First-principles data

Formula	System	Functional	Remark	Result
bare Ru(0001) surface	one impact of a neutral 25 eV Ar atom, incident along the normal, on a line that passes 0.77 Å from Ru at the top and 1.30 Å from Ru 2.0 Å below the top, slab at 0 K	r²SCAN molecular dynamics	one trajectory, not a mean	maximum depth d_max of Ar below the topmost host atom (negative above it) -1.09 Å; closest approach d_min of the incident particle to any Ru atom 1.54 Å; energy of the most energetic Ru recoil in the target 9.31 eV
Si(111), with one H on each top Si atom, after 7.8 exchanges per nm² of H for Br	one impact of a neutral 25 eV Ar atom, incident along the normal, aimed at a point 0.1 Å from the highest Si atom, on a line that passes 0.10 Å from Br 2.2 Å above the top and 0.10 Å from Si at the top, slab at 0 K	r²SCAN molecular dynamics	one trajectory, not a mean	maximum depth d_max of Ar below the topmost host atom (negative above it) -3.60 Å; closest approach d_min of the incident particle to any Br atom 1.56 Å; energy of the most energetic Si recoil in the target 10.26 eV; energy of the most energetic Br recoil in the target 14.38 eV